First-principles data

Crystal, Space group, System, Functional, Remark, Result
Al3Ni, Pnma, interstitial N next to a vacancy of Ni, LAK + defect scattering theory, not checked against measurements, orientationally averaged specific residual resistivity (dilute limit) 44.7 μΩ cm per at.%
Al8Mo3, C2/m, "interstitial C next to a vacancy of Al, vacancy on the 4i Al site whose nearest neighbor is Mo at 2.55 Å, cell with β = 101°", r²SCAN + defect scattering theory, "not checked against measurements; only the initial slope, as a whole at.% may add far less; may not be converged with the cell's size", "orientationally averaged specific residual resistivity (dilute limit) 1640 μΩ cm per at.%; specific residual resistivity along the a axis (dilute limit) 1450 μΩ cm per at.%; Δρ0,b/c in the dilute limit 2340 μΩ cm per at.%; dilute-limit defect resistivity per at.% for current along c 1280 μΩ cm per at.%"
Al3Zr, Pm-3m, interstitial N next to a vacancy of Zr, PBEsol + defect scattering theory, not checked against measurements, "residual resistivity increase per at.% of defects, dilute limit 19.7 μΩ cm per at.%"
OsAl, Pm-3m, rearranged defect that replaces one Al with N, r²SCAN + defect scattering theory, not checked against measurements; may depend on the cell's size; spin-orbit coupling would change it; probably only metastable against splitting into two defects, "residual resistivity increase per at.% of defects, dilute limit 16.4 μΩ cm per at.%"
niobium metal, Im-3m, complex of a vacancy and an interstitial nitrogen atom (V_Nb–N_i), PBEsol + defect scattering theory, -, "residual resistivity increase per at.% of defects, dilute limit 8.08 μΩ cm per at.%"
YAl2, Fd-3m, complex of an yttrium vacancy and an interstitial nitrogen atom (V_Y–N_i), LAK + defect scattering theory, not checked against measurements, "residual resistivity increase per at.% of defects, dilute limit 62.5 μΩ cm per at.%"
cobalt disilicide, Fm-3m, "one added atom of zinc, on a Co site, having kicked out the Co atom", LAK + defect scattering theory, "not checked against measurements; less reliable, as a host atom has left its site", "residual resistivity increase per at.% of defects, dilute limit 13.4 μΩ cm per at.%"
Cu2Al3, P-3m1, "Cl at a vacancy of Cu near Cu on Al's site, replacing one 2d Al atom", r²SCAN + defect scattering theory, not checked against measurements, orientationally averaged specific residual resistivity (dilute limit) 31.6 μΩ cm per at.%; specific residual resistivity along the a axis (dilute limit) 28.0 μΩ cm per at.%; dilute-limit defect resistivity per at.% for current along c 38.6 μΩ cm per at.%